Calculated properties

Calculations on the (110) surface of Nb [Im-3m] (4.7 Å film) with PW91 (remark: doubtful: it includes the strain energy of another functional's geometry) yield a surface formation energy of 2.07 J/m2. Experiment gives Nb (Im-3m) a mean surface energy of 2.1 J/m² (high temperature, printed temperature unit doubtful).
Calculations on a (100) slab of hafnium nitride Hf4N3 [I4/mmm, tetragonal] (film 6.8 angstroms in thickness) with PBEsol (remark: doubtful: it includes the strain energy of another functional's geometry) yield a surface formation energy of 1.93 J/m2.
Calculations on S substituting for N in WC-type NbN [P-6m2] (25% S) with PBE yield a density of states within about 0.4 eV of the Fermi energy of 0.265 states/eV per atom.
With optB88-vdW, we obtain for zinc-blende CdSe (remark: doubtful: it includes the strain energy of another functional's geometry) an E_form of -0.59 eV atom⁻¹. In the lab, CdSe (α (hexagonal), P63mc) shows a formation enthalpy of -136 kJ/mol (298 K).
Calculations on W3Ge2Si4 [Fmm2] with optB86b-vdW yield a density of states within about 0.2 eV of the Fermi energy of 0.118 states/eV per atom.
With r2SCAN, we obtain for the IrRuGeSi(110) surface [P4mm, tetragonal] (film 8.2 angstroms in thickness) a work function Φ of 4.96 eV.
With r2SCAN+D3(BJ), we obtain for In2TeSe [Cm] a cell parameter a of 17.58 Å, a unit-cell parameter b of 4.182 Å, a c of 7.190 Å, a D_calc of 5.510 g/cm3, a mean nearest-neighbour distance of 2.700 Å and a lattice angle β of the conventional cell of 96.02 degrees.
Calculations on the hexagonal NiTe(10-10) surface (film 6.9 angstroms in thickness) with LDA yield a work function Φ of 4.69 eV.
With rev-vdW-DF2, we obtain for a nanosheet of BiSnSbTe4 [R3m, rhombohedral] (2L) (remark: doubtful) an E_vac − E_VBM of 4.96 eV.
With PBE, we obtain for LaLi3CSe [P3m1, trigonal] (remark: without LO-TO splitting) a highest phonon wavenumber at q = 0 (without LO–TO splitting) of 498 1/cm.
Calculations on the Cl_i[0] defect in rock-salt CsCl (supercell of 32 atoms) with PBEsol yield a max. displacement of host atoms of 0.218 Å.
With PBE, we obtain for the indium gallium arsenide InGa3As4 [Cm, monoclinic] a volume of 25.2 Å3/atom.